{"compound": "C8H20Br2CoN4O4", "space_group": "P2_1/c", "method": "r2SCAN+rVV10", "Br quadrupolar coupling constant CQ (absolute value) [MHz]": 82.3, "highest pure quadrupole resonance frequency of bromine [MHz]": 41.8}
{"compound": "Ga3O3N", "space_group": "Pm", "method": "r²SCAN", "occupation n_4s per Ga atom": 0.6, "Ga 4s-band center vs. VBM (occupied states) [eV]": -7.04, "occupation n_4p per Ga atom": 0.8, "Ga 4p-band center vs. VBM (occupied states) [eV]": -4.30, "occupation n_2p per O atom": 4.9, "O 2p-band center vs. VBM (occupied states) [eV]": -4.06}